Calculations on CsTlI2Br (space group P4/mmm) with MACE-MPA-0 (machine-learned potential) (remark: doubtful: the cell and its end members may not have kept one structure) yield a ΔH_mix relative to CsTlBr3 (Pm-3m) and CsTlI3 (Pm-3m) of 1.043 meV per atom.